Calculated properties

orthorhombic ScGeNO₂ (I2₁2₁2₁), same cell size and shape as ScHfNO₂ by r²SCAN => hole eff. mass (directional harmonic avg.) 1.302 m_0
triclinic C₉Fe₃O₉Te₂ (P1̄), at 1 GPa by rMS-RPBEl (remark: doubtful) => hole eff. mass (directional harmonic avg.) 4.703 m_0